Cl_O in a-InGaZnO<sub>4</sub> (cooling rate 3 K/ps), charge -1, as a chloride ion, with two electrons trapped near it, with Cl bonded to Zn at 2.32 Å, Zn at 2.53 Å, Ga at 2.59 Å, In at 2.88 Å
functional: r²SCAN
remark: a learned potential made the glass; in a larger cell the conduction band may take its electrons
highest harmonic vibrational frequency of the defect atoms (host fixed): 283 cm⁻¹
atoms-in-molecules (AIM) charge on that chlorine atom: -0.67 e